Cr<sub>23</sub>C<sub>6</sub> [Fm-3m, cubic] | r2SCAN | paramagnetic Curie temperature θ<sub>p</sub>: -2710 K
Sr2RhPtZn [Imm2] | r2SCAN | ρλ figure of merit along the worst transport axis: 28.3 ×10⁻¹⁶ Ω m²
V<sub>2</sub>Sc<sub>3</sub>Si<sub>3</sub> [P6<sub>3</sub>/mcm, hexagonal] | r2SCAN | volume per atom: 16.6 Å3/atom
Zr6ZnTe2 [P-62m] | r2SCAN | number of 5p electrons per tellurium atom in filled states: 4.2 | E<sub>F</sub>-referenced center of mass of the occupied Te 5p partial DOS: -5.25 eV
Li2MnN2 [P-3m1] | r2SCAN | E_above_hull: 0.0 meV atom⁻¹ | theoretical density: 3.91 g/cc
VNiSbO<sub>6</sub> [P-31c, trigonal] | r2SCAN+U | paramagnetic Curie temperature θ<sub>p</sub>: -19 K
GaNi [C2/m, monoclinic] | r2SCAN | hyperbolic bandwidth: 0.00 eV | mean imaginary part of the interband dielectric function from 800 to 2500 nm: 34
AlAu<sub>2</sub>Sc<sub>2</sub> [P4/mbm, tetragonal] | r2SCAN | N(E<sub>F</sub>): 0.61 per eV per atom
RbCaUBr6 [P-31c] | r2SCAN+U | m<sub>e</sub>* (∥ ab): 6.7 m0
Rh4Zn3Al [P4/mmm] | r2SCAN | bare intraband plasma frequency ħω_p: 6.23 eV | minimum unscreened ħω_p over polarizations: 5.36 eV | lowest plasmon excitation energy: 19.59 eV | plasmonic figure of merit −ε′/ε″ at 633 nm: 0.04 | solar absorptivity of the opaque material: 38 % | T<sub>vis</sub> of a 10 nm film: 30 %
Cs<sub>8</sub>OI<sub>3</sub>Br<sub>3</sub> [R-3m, rhombohedral] | r2SCAN+rVV10 | average partial charge on cesium by Bader partitioning: 0.80 e | average partial charge on oxygen by Bader partitioning: -1.48 e | average partial charge on iodine by Bader partitioning: -0.81 e | average partial charge on bromine by Bader partitioning: -0.84 e
Ru<sub>2</sub>MgP<sub>2</sub> [I4/mmm, tetragonal] | HSE06 | computed E<sub>g</sub>: 0.00 eV